Calculated properties

| Crystal | Space group | System | Theory | Theoretical band gap [eV] | experimental value |
|---|---|---|---|---|---|
| Cu2TiS3 | C2/m | on the lattice of Cu2HfS3 | HISS+SOC | 1.69 | - |
| YPdZnSi2 | I-4m2 | - | r2SCAN meta-GGA | 0.00 | - |
| S2Sc3 | #166 | under uniaxial strain of +2.4% in the [0001] direction | HSE06 hybrid DFT | 0.00 | - |
| Al2NP | #31 | - | DFT-LDA | 0.20 | - |
| cadmium monoxide | #160 | - | B3LYP+SOC | 1.35 | CdO (rock-salt, Fm-3m): band gap 0.8 eV (298 K, indirect) |
| Rh3Pd3Zn3In2Ga | Cmm2 | - | HSE06 hybrid DFT | 0.00 | - |
| delta-AuSn | #194 | (0001) biaxial strain, ε = +2.4% | HSE06 hybrid DFT | 0.00 | unstrained AuSn (B8_1, P63/mmc): band gap 0 eV (a metal, no gap) |
| Ga2LaZn | #123 | - | HSE06 hybrid DFT | 0.00 | - |